HSE06 run on InGaZnO₄ (No. 10), osmium-on-gallium substitution (OsGa), cation-ordered supercell, global-minimum configuration found per charge state (remark: the supercell may bias an open shell's anisotropy; not checked against measurements) finished: Fermi level above EV at which the stable charge state changes between +3 and +2, for a hydrostatic volume change of -1.5% = 0.974 eV, Fermi level above EV at which the stable charge state changes between +3 and +2, for a hydrostatic volume change of +1.5% = 1.157 eV, (+3/+2) charge transition level above the VBM at -2% biaxial strain in the (001) plane = 1.089 eV, (+3/+2) charge transition level above the VBM at +2% biaxial strain in the (001) plane = 1.065 eV, ε(+3/+2) − E_VBM under [100] uniaxial stress at -1% strain = 1.046 eV, ε(+3/+2) − E_VBM under [100] uniaxial stress at +1% strain = 1.083 eV
r2SCAN+rVV10 run on wurtzite Al0.75Sc0.25N with Mg on 4.17% of the cation sites and Si on 4.17% of the cation sites, stress-free, one quasi-random Al32Sc12Si2Mg2N48 cell, single domain finished: clamped-ion term e33^(0) = -0.49 C/m², relaxed-ion minus clamped-ion piezoelectric constant e33 = 2.75 C/m², elastic constant C33 without internal-strain relaxation = 389 GPa
HISS run on substitutional nitrogen impurity (N_O) in amorphous In-Ga-Zn-O of composition In:Ga:Zn = 1:2:1, O site originally coordinated by three Ga atoms at 1.88, 1.93 and 1.98 Å (remark: a learned potential made the glass; not checked against measurements, and a related check on crystals missed; a single hole may be bound too weakly; one site in one model; includes a lasting rearrangement of the glass) finished: (-1/0) thermodynamic transition level below the conduction band edge = 1.56 eV, acceptor ionization energy (-1/0) = 2.02 eV
r2SCAN run on C at the Σ17 (530)[001] symmetric tilt boundary in bcc Mo, solute swapped for a Mo atom 0.5 Å from the plane of the boundary, one per 0.87 nm² of boundary area (remark: this method missed its lab check; the solute relaxes over 1 Å off that site) finished: solute trapping energy relative to an interstitial site in bulk Mo, negative if trapped = -0.76 eV
r2SCAN run on monoclinic Ga₂O₃, carbon–carbon defect pair (CO–CO), charge -2, at a 3-fold site of O, Ci but nearly C2h symmetry, atom: the other of the defect's two C, with 1 C and 3 Ga as neighbours finished: highest single-atom vibrational wavenumber with all other atoms frozen = 787 cm⁻¹, single-atom vibrational frequency along the axis of intermediate stiffness with all other atoms frozen = 762 cm⁻¹, Einstein-oscillator wavenumber ν̃_E for one atom vibrating along its axis of smallest force constant in an otherwise rigid lattice = 727 cm⁻¹
LDA run on wurtzite GaN with 8.33% Ca and 4.17% Ta on the cation sublattice, zero pressure, one Ga₄₂Ca₄Ta₂N₄₈ SQS (remark: not checked against measurements) finished: ε⊥^S (static, E ⊥ c) = 10.45, c-axis static dielectric constant, strain-clamped = 11.62
HSE06-D3(BJ) on r2SCAN+rVV10 geometries run on one CO2 molecule on free-standing monolayer h-BN with a four-atom hole (one N and its three neighbours) whose 6 rim atoms are replaced by O, in its well within the opening finished: calculated Eg at Γ (68-atom periodic sheet) = 5.92 eV
r2SCAN+rVV10 on rescaled PBEsol geometries run on MoSi₂, surface step with line direction [11̄0] on the (110) plane, C11b structure, unreconstructed, one layer high, from the vicinal (2 2 -1) surface with terraces 15.6 Å wide, third lowest-energy edge termination in PBEsol at midway chemical potentials, whose least coordinated atom is Mo with 5 neighbours, with 1 fewer Si atom per period than the crystal and its terraces would have (remark: run without spin, though a magnetic state lies lower; such dipoles came out smaller than the few measured ones) finished: step dipole moment per repeat unit (positive when it reduces the work function) = 0.542 D
r2SCAN run on Al₅Mo (No. 167), vacant aluminum site (VAl), crystallographic position with point symmetry 3. and multiplicity 12 finished: relaxation volume in a 192-site supercell = -3.6 Å³
transition-state theory on r2SCAN+rVV10 run on clean W(110) surface, reaction HfCp2Me2 → Hf(C5H5)2Me* + Me* (HfCp2Me2 = bis(cyclopentadienyl)dimethylhafnium) at a full inhibitor layer of acetylacetone (enol) (bound by Hacac → C5H7O2* + ½ H2; 2.7 per nm²), less one molecule per cell,, cell footprint 1.48 nm², gas pressure set to 10 Pa (remark: not checked against measurements; no saddle was found; the products lie above the transition state; with estimated vibrations) finished: lg(rf / s⁻¹) per site, reverse reaction excluded, T = 250 °C = 3.4
PBE0-D3(BJ)//ωB97X-D3(BJ) run on gas-phase dissociative ionization e⁻ + Rh(EtCp)(CO) → Rh(CO)⁺ + EtCp + 2 e⁻ (remark: not checked against measurements; a ground state's spin is unsure) finished: thermochemical onset at 0 K = 10.72 eV
scalar-relativistic r2SCAN run on isolated neutral N–Sb diatomic system, lowest electronic state found, positive when Sb carries the partial positive charge finished: μ at 0.45 Å separation = 2.48 D, μ at 0.5 Å separation = 2.36 D, μ at 0.6 Å separation = 2.27 D, μ at 0.7 Å separation = -1.73 D, μ at 0.8 Å separation = -1.77 D, μ at 0.9 Å separation = -1.55 D